Formula  Symmetry  Method  Result  experiment
Y4N2SF2  R-3m  r²SCAN  Wulff-averaged surface energy 0.53 J/m²; surface area fraction of the dominant form on the equilibrium crystal shape 60 %; flatness of the Wulff construction 3.39; elongation of the equilibrium morphology 1; degree of sphericity of the equilibrium crystal habit 0.67; nanoparticle formation energy (size 5 nm) -2.563 eV/atom  -
Au  P6_3/mmc  r2SCAN+rVV10  Wulff-averaged surface energy 1.28 J/m²; surface area fraction of the dominant form on the equilibrium crystal shape 36 %; flatness of the Wulff construction 1; elongation of the equilibrium morphology 1.03; degree of sphericity of the equilibrium crystal habit 0.94; nanoparticle formation energy (size 5 nm) 0.176 eV/atom  Au (fcc, Fm-3m): mean surface energy = 1.4 J/m² (solid surface tension)
Cu2GeO3  P6_3/m  r²SCAN  Wulff-averaged surface energy 0.24 J/m²; flatness of the Wulff construction 1; elongation of the equilibrium morphology 3.02; degree of sphericity of the equilibrium crystal habit 0.77; nanoparticle formation energy (size 5 nm) -0.974 eV/atom  -
La2FeIr3  R-3m  r²SCAN  Wulff-averaged surface energy 1.51 J/m²; surface area fraction of the dominant form on the equilibrium crystal shape 22 %; flatness of the Wulff construction 1.01; elongation of the equilibrium morphology 1; degree of sphericity of the equilibrium crystal habit 0.97; nanoparticle formation energy (size 5 nm) -0.419 eV/atom  -
KYTh2O6  P-3m1  r²SCAN  Wulff-averaged surface energy 0.68 J/m²; surface area fraction of the dominant form on the equilibrium crystal shape 71 %; flatness of the Wulff construction 1.25; elongation of the equilibrium morphology 1; degree of sphericity of the equilibrium crystal habit 0.85; nanoparticle formation energy (size 5 nm) -3.510 eV/atom  -
KPd2Ge  P6_3/mmc  r²SCAN  Wulff-averaged surface energy 0.67 J/m²; surface area fraction of the dominant form on the equilibrium crystal shape 34 %; flatness of the Wulff construction 1.65; elongation of the equilibrium morphology 1; degree of sphericity of the equilibrium crystal habit 0.91; nanoparticle formation energy (size 5 nm) -0.228 eV/atom  -
Sc6MgN2  P-3m1  r²SCAN  Wulff-averaged surface energy 1.13 J/m²; surface area fraction of the dominant form on the equilibrium crystal shape 35 %; flatness of the Wulff construction 1.48; elongation of the equilibrium morphology 1; degree of sphericity of the equilibrium crystal habit 0.88; nanoparticle formation energy (size 5 nm) -0.784 eV/atom  -
K2MgIr8Al5Ge2  I4/mmm  r2SCAN+rVV10  Wulff-averaged surface energy 0.44 J/m²; surface area fraction of the dominant form on the equilibrium crystal shape 84 %; flatness of the Wulff construction 10.16; elongation of the equilibrium morphology 1; degree of sphericity of the equilibrium crystal habit 0.44  -
Ba2Ir9Al9  P4/nmm  r2SCAN+rVV10  Wulff-averaged surface energy 0.66 J/m²; surface area fraction of the dominant form on the equilibrium crystal shape 77 %; flatness of the Wulff construction 6.4; degree of sphericity of the equilibrium crystal habit 0.55; nanoparticle formation energy (size 5 nm) -0.736 eV/atom  -
Zr3Cd2B4  P-3m1  r²SCAN  Wulff-averaged surface energy 1.40 J/m²; surface area fraction of the dominant form on the equilibrium crystal shape 50 %; flatness of the Wulff construction 2.72; elongation of the equilibrium morphology 1; nanoparticle formation energy (size 5 nm) -0.531 eV/atom  -
NaAlSe2  I4/mcm  r2SCAN+rVV10  Wulff-averaged surface energy 0.38 J/m²; surface area fraction of the dominant form on the equilibrium crystal shape 36 %; flatness of the Wulff construction 1; elongation of the equilibrium morphology 2.74; degree of sphericity of the equilibrium crystal habit 0.85; nanoparticle formation energy (size 5 nm) -1.125 eV/atom  -
rock-salt LaO  -  r²SCAN  Wulff-averaged surface energy 0.92 J/m²; surface area fraction of the dominant form on the equilibrium crystal shape 63 %; flatness of the Wulff construction 1; elongation of the equilibrium morphology 1; degree of sphericity of the equilibrium crystal habit 0.90; nanoparticle formation energy (size 5 nm) -2.926 eV/atom  -
RbW18Mo8Bi4  P4/mmm  r²SCAN  Wulff-averaged surface energy 0.63 J/m²; surface area fraction of the dominant form on the equilibrium crystal shape 81 %; flatness of the Wulff construction 8.03; elongation of the equilibrium morphology 1; degree of sphericity of the equilibrium crystal habit 0.49; nanoparticle formation energy (size 5 nm) 0.219 eV/atom  -
Y3Pt5Se  I4/mmm  r²SCAN  Wulff-averaged surface energy 0.74 J/m²; surface area fraction of the dominant form on the equilibrium crystal shape 65 %; flatness of the Wulff construction 3.72; elongation of the equilibrium morphology 1; degree of sphericity of the equilibrium crystal habit 0.70; nanoparticle formation energy (size 5 nm) -1.193 eV/atom  -
TlGd4Al3Ta2O16  P2_1/c  r2SCAN+rVV10  Wulff-averaged surface energy 0.75 J/m²; surface area fraction of the dominant form on the equilibrium crystal shape 70 %; flatness of the Wulff construction 4.33; elongation of the equilibrium morphology 1.01; degree of sphericity of the equilibrium crystal habit 0.64; nanoparticle formation energy (size 5 nm) -3.284 eV/atom  -
Zr5Sn4  P6_3/mcm  r²SCAN  Wulff-averaged surface energy 1.42 J/m²; surface area fraction of the dominant form on the equilibrium crystal shape 51 %; flatness of the Wulff construction 1.09; elongation of the equilibrium morphology 1; degree of sphericity of the equilibrium crystal habit 0.95; nanoparticle formation energy (size 5 nm) -0.400 eV/atom  -
RbSc13Ti6S32  P2/m  r2SCAN+rVV10  Wulff-averaged surface energy 0.24 J/m²; surface area fraction of the dominant form on the equilibrium crystal shape 76 %; flatness of the Wulff construction 5.77; elongation of the equilibrium morphology 1.02; degree of sphericity of the equilibrium crystal habit 0.57; nanoparticle formation energy (size 5 nm) -1.846 eV/atom  -
NaLi2Ti8Ga9  P4/nmm  r2SCAN+rVV10  Wulff-averaged surface energy 0.51 J/m²; surface area fraction of the dominant form on the equilibrium crystal shape 77 %; flatness of the Wulff construction 6.41; elongation of the equilibrium morphology 1; degree of sphericity of the equilibrium crystal habit 0.54; nanoparticle formation energy (size 5 nm) -0.346 eV/atom  -
ScWMo2  P4/nmm  r²SCAN  Wulff-averaged surface energy 1.55 J/m²; surface area fraction of the dominant form on the equilibrium crystal shape 58 %; flatness of the Wulff construction 2.8; elongation of the equilibrium morphology 1; degree of sphericity of the equilibrium crystal habit 0.77; nanoparticle formation energy (size 5 nm) 0.282 eV/atom  -
CsRh48Te8  P2/m  r2SCAN+rVV10  Wulff-averaged surface energy 0.43 J/m²; surface area fraction of the dominant form on the equilibrium crystal shape 85 %; flatness of the Wulff construction 9.8; elongation of the equilibrium morphology 1.01; degree of sphericity of the equilibrium crystal habit 0.44  -
ordered Cs0.5Na0.5SrRu3As3  P4mm  r2SCAN+rVV10  Wulff-averaged surface energy 0.39 J/m²; surface area fraction of the dominant form on the equilibrium crystal shape 80 %; flatness of the Wulff construction 8.06; elongation of the equilibrium morphology 1; degree of sphericity of the equilibrium crystal habit 0.50  -
RbTa22Nb4S4  P4/mmm  r²SCAN  Wulff-averaged surface energy 0.69 J/m²; surface area fraction of the dominant form on the equilibrium crystal shape 77 %; flatness of the Wulff construction 6.31; elongation of the equilibrium morphology 1; degree of sphericity of the equilibrium crystal habit 0.55; nanoparticle formation energy (size 5 nm) -0.157 eV/atom  -
PbSc4S3  I4/mmm  r2SCAN+rVV10  Wulff-averaged surface energy 0.62 J/m²; surface area fraction of the dominant form on the equilibrium crystal shape 72 %; flatness of the Wulff construction 1; elongation of the equilibrium morphology 1.26; degree of sphericity of the equilibrium crystal habit 0.80; nanoparticle formation energy (size 5 nm) -1.526 eV/atom  -
Sr6O5(O2)  P4/nmm  r²SCAN  Wulff-averaged surface energy 0.48 J/m²; surface area fraction of the dominant form on the equilibrium crystal shape 47 %; flatness of the Wulff construction 1.88; elongation of the equilibrium morphology 1; degree of sphericity of the equilibrium crystal habit 0.78; nanoparticle formation energy (size 5 nm) -2.680 eV/atom  -